DFT results

TiFeIrIn (F-43m, No. 216) was studied in GGA-PBEsol, where its unit-cell parameter a equals 6.145 Å.
Pt substituting for Co (next to 4 Co, 4 Ru and 4 Ta) in Ta2Ru3Co3 (P-4m2) (1 in 12) was studied in r²SCAN, where its unit-cell parameter a equals 3.779 Å, its unit cell dimension c equals 7.467 Å, its ⟨d_NN⟩ (dopant site, 12-fold coordination) equals 2.685 Å and its lattice volume change on a per-atom basis equals 1.199 %.
Be2Zn2STe3 (P-4m2) was studied in r²SCAN, where its unit-cell parameter a equals 4.029 Å and its unit cell dimension c equals 11.44 Å.
Within r²SCAN, Pb substituting for Ag in Mg2AgInSe4 (Cm) (1 in 4) is found to have a unit-cell parameter a of 15.47 Å, a unit cell dimension b of 4.367 Å, a unit cell dimension c of 7.318 Å, a ⟨d_NN⟩ (dopant site, 4-fold coordination) of 2.920 Å and a lattice volume change on a per-atom basis of 2.707 %.
Within r²SCAN, Sn6InGe23C6 (Cm, No. 8) is found to have a unit-cell parameter a of 13.01 Å, a unit cell dimension b of 11.37 Å and a unit cell dimension c of 11.11 Å.
VNi (Pmma, No. 51) was studied in r²SCAN, where its unit-cell parameter a equals 4.169 Å, its unit cell dimension b equals 2.495 Å, its unit cell dimension c equals 4.508 Å, its mass density equals 7.765 g/cm3, its mean nearest-neighbour (NN) spacing equals 2.495 Å and its Ni–neighbour distance averaged over the 12 closest atoms equals 2.544 Å.
Within GGA-PBEsol, a (110)-oriented film of LaScAgGa (~13 Å thick) is found to have a unit-cell parameter a of 5.057 Å, a unit cell dimension b of 7.151 Å, a mean nearest-neighbour (NN) spacing of 2.921 Å and a height difference Δz between the highest and lowest atoms of 10.68 Å.
AuSn3Sb (P2_1/c, No. 14) was studied in r²SCAN, where its unit-cell parameter a equals 10.33 Å, its unit cell dimension b equals 4.466 Å, its unit cell dimension c equals 12.47 Å, its mass density equals 8.005 g/cm3, its mean nearest-neighbour (NN) spacing equals 2.770 Å and its angle between the a and c axes of the conventional cell equals 103.2 °.
Within GGA-PBEsol, Al(Fe) in Nb6FeSn (Pm-3, No. 200) (substitution level 1/4) is found to have a unit-cell parameter a of 5.158 Å, a ⟨d_NN⟩ (dopant site, 12-fold coordination) of 2.904 Å and a lattice volume change on a per-atom basis of 0.982 %.
Within r²SCAN, MnAu5In (P4/mmm, No. 123) is found to have a unit-cell parameter a of 4.007 Å and a unit cell dimension c of 8.318 Å.
La2CuSi2 (C2/m, No. 12) was studied in r²SCAN, where its unit-cell parameter a equals 11.23 Å, its unit cell dimension b equals 4.263 Å and its unit cell dimension c equals 10.84 Å.
Cu(In) in β-InSe (substitution level 1/16) was studied in HSE06+D3, where its unit-cell parameter a equals 4.048 Å, its unit cell dimension c equals 16.79 Å, its ⟨d_NN⟩ (dopant site, 4-fold coordination) equals 2.447 Å and its lattice volume change on a per-atom basis equals -1.484 %.